Crystal	Space group	Functional	Remark	Energy of formation [eV/atom]	lab value
ReSSe	P6_3mc	rev-vdW-DF2	-	-0.26	-
ScInH2F2	R3m	revTPSS	doubtful: it includes the strain energy of another functional's geometry	-1.47	-
Hf5NiSb3	P6_3/mcm	DFT (PBE)	-	-0.52	-
IrRhNiAl3	P4mm	DFT (PBEsol)	-	-0.90	-
ScAs2S4I	P4/mmm	DFT (PBEsol)	-	-0.56	-
CoAgCu3	I4mm	PET-OMat-S (machine-learned potential)	-	0.15	-
AgCu4As3S4	Pm	DFT (PBE)	-	-0.10	-
Cs2TeCl3Br3	R3m	r2SCAN+rVV10	doubtful: it includes the strain energy of another functional's geometry	-1.52	-
BaRh2Ge2	I4/mmm	DFT (PBEsol)	-	-0.77	-
vacancy-ordered double perovskite Rb2SnBr6	Fm-3m	DFT-LDA	-	-1.52	-
Ge3Si7	Cm	DFT-LDA	-	0.01	-
Y4Pd4GaBi	P4/m	WC	doubtful: it includes the strain energy of another functional's geometry	-0.88	-
zirconium(IV) iodide	P2/c	r2SCAN+D3(BJ)	-	-1.36	ZrI4 (phase not stated): formation enthalpy = -1.006 eV/atom (298 K)
BaCaCu2Se4	P4/mmm	DFT (PBEsol)	doubtful: it includes the strain energy of another functional's geometry	-0.94	-
LiBaP	P-62m	MACE-MPA-0 (machine-learned potential)	-	-0.84	-
Si3C2Ge	P3m1	PET-MAD-S 1.6 (machine-learned potential)	doubtful: it includes the strain energy of another functional's geometry	0.16	-
Ge8S3Se4Te	Pm	DFT-LDA	doubtful: it includes the strain energy of another functional's geometry	-0.21	-
Mo3Ru3P2	Pm	DFT-LDA	-	-0.18	-
W3MoO12	I4mm	LAK	doubtful: it includes the strain energy of another functional's geometry	-2.32	-
Y3MnAu5	R-3	DFT (PBE)	-	-0.72	-
ReMoSe4	P2_1/m	PBE+D3(BJ)	-	-0.43	-
Ti3VSi8	Amm2	DFT-LDA	-	-0.60	-
TaVSe2	R-3m	SevenNet-l3i5 (machine-learned potential)	doubtful: it relaxed to a cell whose proportions differ from the given one's by over 8%	-0.18	-
ZrMo3Te8	Pm	PET-OMat-S (machine-learned potential)	doubtful: it includes the strain energy of another functional's geometry	-0.33	-